Calculated properties

[r²SCAN+rVV10] a free-standing (01-12) film of 8 cation layers cut from α (corundum, R-3c) Al2O3, indexed on a 4.8 × 4.8 × 13.0 Å cell, with 2 H2O taken up on each face per 24 Å² cell (remark: not checked against measurements): total energy referenced to the bulk alpha phase (corundum structure, R-3c) and isolated H2O molecules (T = 0 K) = -50.3 meV per cation